compound	symmetry	functional	plasma frequency [eV]	rms Fermi velocity [×10⁵ m/s]	resistivity times mean free path [×10⁻¹⁶ Ω m²]	lowest plasma frequency [eV]	highest plasma frequency [eV]	resistivity times mean free path along best axis [×10⁻¹⁶ Ω m²]
Ti5VCo6	Immm	r²SCAN	3.47	3.45	15.3	3.38	3.53	14.5